Simulation summary

When RbTaTe3 (P63/mmc) is calculated with r²SCAN+rVV10, the permittivity at 633 nm (ε1) is -1.1 and the permittivity at 633 nm (ε2) is 7.6.
When Mg5Au6Ga (Immm) is calculated with r2SCAN, the permittivity at 633 nm (ε1) is -31 and the permittivity at 633 nm (ε2) is 18.
When monoclinic Sr<sub>2</sub>Rh<sub>3</sub>Sb<sub>2</sub> (No. 12) is calculated with r2SCAN, the permittivity at 633 nm (ε1) is 1.2 and the permittivity at 633 nm (ε2) is 13.
When tetragonal LaY<sub>2</sub>In<sub>9</sub> (No. 123) is calculated with r2SCAN, the permittivity at 633 nm (ε1) is -18 and the permittivity at 633 nm (ε2) is 28.
When rhombohedral La<sub>3</sub>Rh<sub>7</sub>Sn<sub>2</sub> (No. 166) is calculated with r2SCAN, the permittivity at 633 nm (ε1) is -4.4 and the permittivity at 633 nm (ε2) is 24.
We ran r2SCAN on Zn17In2 (R-3m) and found that its permittivity at 633 nm (ε1) is -42 and its permittivity at 633 nm (ε2) is 26.
We ran r2SCAN on Sc2GaAlC (P4/mmm) and found that its permittivity at 633 nm (ε1) is 1.5 and its permittivity at 633 nm (ε2) is 21.
We ran r2SCAN on orthorhombic SrSn<sub>4</sub> (No. 74) and found that its permittivity at 633 nm (ε1) is -19 and its permittivity at 633 nm (ε2) is 23.